First-principles data

[HSE06] Ba2Nb5O9 (P4/mmm), Na substituting for Nb (5-fold site), 1 in 10: average DOS within approximately ±0.4 eV of the Fermi level = 0.081 states/eV per atom
[LDA] Al2Ga4As3P3 (C2): formation energy from the elements = -0.41 eV atom⁻¹
[HSEsol] lithium aluminum diselenide (010) (Pna2_1), thickness t = 16.5 Å: EA = 2.97 eV
[HSE06] TaTiN (P3m1), Zr on the Ti site, 25% Zr substitution: average DOS within approximately ±0.4 eV of the Fermi level = 0.242 states/eV per atom
[r2SCAN] Sn2Pb2MgS5 (11-20) (R3m), thickness t = 4.0 Å: calculated electronic band gap = 2.17 eV
[MACE-MPA-0 (machine-learned potential)] CuNi3Co3 (10-10) (P6_3/m), thickness t = 11.3 Å: surface energy γ = 2.46 J m⁻²
[rev-vdW-DF2] Co6MgAsP3 (P-6m2), Fe on the Co site (4-fold site), sublattice concentration 1/18: average DOS within approximately ±0.4 eV of the Fermi level = 0.651 states/eV per atom, spin polarization near the Fermi level = -0.31 %, net spin magnetisation per cell = 0.215 Bohr magnetons, largest local magnetic moment (spin contribution) = 0.043 Bohr magnetons
[PET-MAD-S 1.6 (machine-learned potential)] Ga2Au3Y (100) (C2/m), thickness t = 15.2 Å: surface energy γ = 1.14 J m⁻²
[r2SCAN] NbTa2SiC4 (P3m1): average DOS within approximately ±0.2 eV of the Fermi level = 0.455 states/eV per atom
[PBEsol+D3(BJ)] SrGa4O7 (C2/c), Zn substituting for Ga (site 1 of 2), 1 in 8 (remark: doubtful: it includes the strain energy of another functional's geometry): substitutional energy = 3.19 eV
[SOGGA] monoclinic barium iridium trioxide (C2/m), Sn on the Ir site (site 2 of 4), sublattice concentration 1/6: average DOS within approximately ±0.4 eV of the Fermi level = 0.434 states/eV per atom, spin polarization near the Fermi level = -13.08 %, net spin magnetisation per cell = 2.402 Bohr magnetons, largest local magnetic moment (spin contribution) = 0.386 Bohr magnetons
[HSE06] Sn2MnSbO8 (Cmmm), neutral missing O atom (next to 1 Mn, 1 Sb and 1 Sn), 24-atom host supercell: average DOS within approximately ±0.4 eV of the Fermi level = 0.000 states/eV per atom, net spin magnetisation per cell = 8 Bohr magnetons, largest local magnetic moment (spin contribution) = 3.523 Bohr magnetons
[HISS+SOC] ordered GeS0.5Te0.5 (Cc), neutral Te self-interstitial, 32-atom host supercell: calculated width of the largest electronic gap close to EF = 0.458 eV, calculated HOMO-LUMO energy gap ΔEHL = 0.458 eV
[LDA] AgYMg4 (Pmma) (remark: doubtful: it includes the strain energy of another functional's geometry): formation energy from the elements = -0.14 eV atom⁻¹
[HSE06@PBE] ordered SnS0.5Se0.5 (Pmc2_1), freestanding sheet, 2-layer slab (remark: doubtful): IP = 4.61 eV
[PBEsol] Zn6Mg6Ca (10-11) (P6/mmm), thickness t = 4.2 Å: surface energy γ = 0.93 J m⁻²